Calculated properties

## amorphous InGaZnO4 with a low mass density of 5.24 g cm⁻³, O atom (bonded to 4 In at 2.16 to 2.28 Å), defect-free, quenched sample 8
r²SCAN with semicore states results
remark: such values missed their lab check; a learned potential made the glass
¹⁷O quadrupolar coupling constant C_Q: 1.67 MHz

## O-vacancy defect near the interface of an amorphous SiO2 film on amorphous InGaZnO4 (model #2), 3.0 Å into the amorphous SiO2 from interface 2, at a site bonded to 2 Si
TASK results
remark: one site in one model; a nearby site is lower; a lower state of another sort isn't counted; the same calculation in HSE06 missed its lab check
trap energy E_T − E_V for the +2/0 transition, with respect to the a-InGaZnO4 valence band: 2.16 eV

## dual cation-doped m-HfO2 (P21/c) with Gd on 12.5% and Ti on 6.25% of cation sites and charge-compensating vacancies on 3.12% of O sites, stress-free, one quasi-random Hf26Gd4Ti2O62 cell
r2SCAN results
remark: not checked against measurements
pseudocubic short-axis length: 5.168 angstrom
intermediate pseudo-cubic cell parameter: 5.217 angstrom
longest edge of the pseudocubic cell: 5.303 angstrom

## COOH(a) → CO2(a) + H(a) on the Ru(10-11) facet
optB88-vdW//rev-vdW-DF2 results
remark: not checked against measurements
reaction energy with each species adsorbed separately: -0.28 eV

## one Na atom on a free-standing trigonal-prismatic (1H) TaS2 monolayer missing one S atom from its upper face, where it lands from above
rev-vdW-DF2 results
remark: the same calculation in r2SCAN+rVV10 missed its lab check
signed height from the midplane of the layer, positive above: 3.03 angstrom

## α-quartz SiO2(0001) with 9.7 geminal silanols per nm², surface O atom (bonded to Si; accepting an H bond from N, accepting an H bond from O; 0.3 Å below the adsorbate-free surface's top heavy atom) beside reacted HfCp(NMe2)3 (turned into C11H25HfN3 (with H2 from the slab, on O)), coverage 0.70 per nm²
HSE06 ΔSCF on r²SCAN+rVV10 geometries results
remark: its lab check passed, but had no case like this; other products may be lower
O 1s core-level binding energy (CLBE, from the surface's pre-adsorption vacuum level, aligned to one measured peak): 535.17 eV
O 1s binding energy shift relative to the substrate peak: -2.81 eV

## HfO2, polar orthorhombic phase (Pca21), (001) film at +2% biaxial strain, single domain, axis 1 the long one and 3 along the polarization as counted from fluorite
LDA results
remark: not checked against measurements
piezoelectric constant e33: -2.03 C/m²
piezoelectric constant e31: -2.21 C/m²
piezoelectric constant e32: -1.58 C/m²
piezoelectric constant e15: -0.43 C/m²
piezoelectric constant e24: 0.55 C/m²

## Ti2N (titanium nitride) in No. 136, C trapped at a vacancy of N, C next to 6 Ti, including the vacancy's formation, C taken from diamond, removed N referred to the pure element
PBEsol on rescaled r²SCAN geometries results
remark: not checked against measurements
solution energy E_sol excluding zero-point energy: 2.18 eV

## (100)-oriented Si0.5Ge0.5 (2×1 reconstruction, starting termination of one H per dimer atom, subsequent HCl uptake of 3.3 nm⁻²), recoil ejection of SiCl3 from the surface, kick along the outward normal to the group SiCl3 as a whole, which has 1 Si-Ge bond to the surface and whose Si lies 1.19 Å below the highest atom, 1.22 nm² cell at 0 K, one trajectory after a recoil of 4.139 eV
r²SCAN molecular dynamics results
spin magnetic moment within the atom-centered spheres of the SiCl3 at 22.79 fs into the trajectory: 0.00 Bohr magnetons
spin magnetic moment within the atom-centered spheres of the SiCl3 at 46.99 fs into the trajectory: 0.00 Bohr magnetons
spin magnetic moment within the atom-centered spheres of the SiCl3 at 75.59 fs into the trajectory: 0.00 Bohr magnetons
spin magnetic moment within the atom-centered spheres of the SiCl3 at 112.99 fs into the trajectory: 0.00 Bohr magnetons
spin magnetic moment within the atom-centered spheres of the SiCl3 at 170.19 fs into the trajectory: 0.44 Bohr magnetons

## organosilica glass (SiCOH) with Si:CH3 = 3:1 (model composition Si30C10O55H30), reaction Si-CH3 + H2O → Si-OH + CH4 of one molecule with one Si-CH3 bond, at one 1.83 Å bond picked as typical, with the attacked Si bonded to O at 1.61, O at 1.62, O at 1.64 and C at 1.83 Å, and the leaving C to 3 H and 1 Si at angles of 110°, 111° and 112° to the bond
PBE0-D3(BJ) on r²SCAN+rVV10 geometries results
remark: barely checked against measurements; the glass is a bond-switching model; probably about 0.2 eV too low, to judge by coupled cluster on molecules
relative TS energy ΔE_TS (w.r.t. the gas-phase reactant and guest-free glass): 1.90 eV
transition-state energy above the molecule's lowest state beside the bond: 2.15 eV

## Ge in No. 227, interstitial Cu at the Lomer edge dislocation, Burgers vector 1/2⟨110⟩, line along ⟨110⟩, glide plane (001), core structure: 5/7 ring, one defect per 16.1 Å of line
r2SCAN results
remark: the crystal between the cell's cores is strongly sheared
distance between copper and its closest atom in the bulk, charge +1: 2.45 angstrom
Löwdin partial charge of Cu in the bulk for the +1 charge state: 0.83 e

## non-polar orthorhombic (Pbcn) Hf0.5Zr0.5O2 with Ge on 3.12% of the cation sites and uncompensated vacancies on 1.56% of the O sites, stress-free, one quasi-random Zr16Hf15GeO63 cell
PBEsol results
remark: not checked against measurements
computed band-gap energy (counting any defect levels): 2.68 eV

## Ca-Ti codoped zincblende GaN with 25% and 25% of the cations replaced, respectively, stress-free, one quasi-random Ga24Ca12Ti12N48 cell
PBEsol results
remark: not checked against measurements
energy difference from the wurtzite phase, E − E_wurtzite: 105.6 meV per formula unit

## CCHCHCHC_ad → CHCHCHC_ad + C_ad step on the Ru/Si-terminated RuSi(110) slab (CsCl-type lattice)
rev-vdW-DF2 results
remark: this method missed its lab check
forward barrier E_a,fwd, referenced to the adsorbed reactant: 1.66 eV

## neutral He atom interacting with a neutral Fe atom in vacuum, lowest electronic state found, head-on collision, by centre-of-mass energy
scalar-relativistic Hartree-Fock results
remark: not checked against measurements
internuclear separation at closest approach for E = 1000 eV: 0.2194 angstrom
internuclear separation at closest approach for E = 3000 eV: 0.1179 angstrom

## amorphous In-Ga oxide (In:Ga = 1:1), In atom (with a share of the trapped electrons; neighbours O at 2.17, 2.21, 2.23 and 2.29 Å; nearest metal In at 2.87 Å; 1.83 Å from the defect) at an O vacancy (charge 0; the missing O was bonded to 2 In and 1 Ga; nearest metals In at 1.6 Å, In at 1.8 Å, Ga at 2.2 Å, Ga at 3.6 Å and Ga at 3.7 Å)
LAK ΔSCF on r²SCAN geometries results
remark: not checked against measurements; a learned potential made the glass
In 3d core-level shift (CLS) from the mean In binding energy in the pristine film: -0.40 eV

## AlHF2(a) → AlHF(a) + F(a) on the Mo(110) facet
harmonic transition-state theory on RPBE//rev-vdW-DF2 results
log10 of the site-normalized backward rate constant in s⁻¹ at unit coverages, 300 °C: 11.8
log₁₀ of the surface reaction probability per collision from the gas phase at 300 °C: 0.0

## amorphous In-Ga-Zn-O (In:Ga:Zn = 3:1:2), O atom (bonded to 3 In at 2.09 to 2.15 Å), defect-free, quenched sample 6
r2SCAN results
remark: such values missed their lab check; a learned potential made the glass
¹⁷O quadrupolar coupling constant C_Q: 5.32 MHz
electric field gradient asymmetry parameter: 0.53

## gaseous pyridine, C atom (bonded to H and 2 C; the higher in binding energy of 2 such), isolated molecule
HSE06 ΔSCF on r²SCAN+rVV10 geometries results
E_B(C 1s) (E_vac = 0, calibrated to one experimental line): 291.06 eV
XPS chemical shift of C 1s vs. C bonded to 4 H in CH4(g): 0.22 eV

## gas-phase dissociation MoCp(allyl)(CO)2 → Mo(allyl)(CO)2 + Cp
ωB97M-V//ωB97X-D3(BJ) results
remark: not checked against measurements; a ground state's spin is unsure
D_0: 4.86 eV

## free-standing ZrO2 slab (parent phase: non-polar orthorhombic Pbcn, orientation: (100), cation layers: 8), indexed on a 5.0 × 5.6 × 5.2 Å cell, bare
HSE06 on r²SCAN+rVV10 geometries results
remark: not checked against measurements
energy of the parent bulk crystal relative to the bulk monoclinic (P21/c) phase: 112.1 meV per cation

## 2H-WSe2 (P63/mmc) with 12.5% of the W atoms replaced by Ta (2.0×10²¹ cm⁻³), bulk layered crystal, periodic array of neutral dopants, at the undoped r2SCAN+rVV10 lattice, no spin-orbit coupling
HSE06 on r²SCAN+rVV10 geometries results
remark: this method missed its lab check
rigid-band optical effective mass of the undoped host along the c axis at the same hole density: 1.50 m_0
optical mass for E ⊥ c in the rigid-band model of the undoped crystal at matched hole density: 0.687 m_0

## diamond cubic Si in No. 227, Mn_Si center, charge -1, spin 2, about Cs symmetry, nucleus: Si with 4 Si at 2.33 to 2.36 Å, 3.89 Å from the atom with the most spin, mean of 2 alike
HSE06 results
remark: may be spin-contaminated; the isotropic part lacks core polarization
isotropic ²⁹Si hyperfine parameter A_iso: -5.32 MHz
anisotropic HF interaction constant b for ²⁹Si (defined by A∥ = a + 2b): -0.54 MHz

## bare α-Al2O3(0001), surface Al atom (bonded to 5 O; 0.7 Å below the adsorbate-free surface's top heavy atom) beside reacted SiH2 (split into Si (on O) and 2 × H (on Al)), coverage 0.73 per nm²
HSE06 ΔSCF on r²SCAN+rVV10 geometries results
remark: its lab check passed, but had no case like this; its calibration, in a metal, may not carry over; other products may be lower
Al 2p3/2 core-level binding energy (CLBE, from the surface's pre-adsorption vacuum level, aligned to one measured peak): 78.68 eV